Calculated properties

Q: What does SevenNet-l3i5 (machine-learned potential) give for Ti2BC (Amm2) (remark: doubtful: the cell and its end members may not have kept one structure)?
A: The energy of mixing ΔE_mix (reference states: TiB and TiC, both in space group Cmcm) is 207.4 meV/atom.